Computed values

| formula | space group | method | energy separation to the next valence band of the same spin [eV] | energy separation between the spin-up and spin-down valence-band maxima [eV] |
|---|---|---|---|---|
| TlPu2I6 | P-31m, trigonal | r²SCAN+rVV10 | 0.40 | 2.01 |